Computed values

r2SCAN+rVV10 run on GeSe glass, reaction Ge-Ge + H2 → Ge-H + H-Ge of one molecule with one Ge-Ge bond, at one 2.65 Å bond picked for a low transition state, with the attacked Ge bonded to 2 Se and 2 Ge, and the leaving Ge to 2 Se and 2 Ge at angles of 92°, 114° and 116° to the bond, before the molecule comes (remark: a learned potential made the glass) finished: Bader charge on the attacked Ge atom = 0.47 e, AIM charge on the departing germanium atom = 0.50 e
r2SCAN+rVV10 run on GeO2 glass, reaction Ge-O + HCl → Ge-Cl + H-O of one molecule with one Ge-O bond, product state for one 1.75 Å Ge–O bond chosen for a low-energy transition state, attacked Ge bonded to 4 O, leaving O bonded to 2 Ge with a bond angle of 128° (remark: a learned potential made the glass) finished: Bader charge on the attacked Ge atom = 2.39 e, AIM charge on the departing oxygen atom = -1.20 e, Bader charge of the chlorine from the molecule = -0.48 e, transferred-H Bader charge = 0.63 e
r2SCAN+rVV10 run on GeSe2 glass, reaction Ge-Se + HBr → Ge-Br + H-Se of one molecule with one Ge-Se bond, in the pre-reaction complex at one representative 2.65 Å Ge–Se bond, attacked Ge coordinated by 3 Se, leaving Se by 3 Ge at 97° and 105° to that bond (remark: a learned potential made the glass) finished: Bader charge on the attacked Ge atom = 0.67 e, AIM charge on the departing selenium atom = -0.54 e, Bader charge of the bromine from the molecule = -0.20 e, transferred-H Bader charge = 0.16 e
r2SCAN+rVV10 run on amorphous GeS2, reaction Ge-S + H2 → Ge-H + H-S of one molecule with one Ge-S bond, at one 2.25 Å bond picked for a low transition state, with the attacked Ge bonded to 4 S, and the leaving S to 2 Ge at an angle of 104° to the bond, in the product (remark: a learned potential made the glass; other bonds change too) finished: Bader charge on the attacked Ge atom = 1.37 e, AIM charge on the departing sulfur atom = -0.33 e, net atomic charge of the molecule's attacking H from Bader analysis = -0.27 e, transferred-H Bader charge = 0.06 e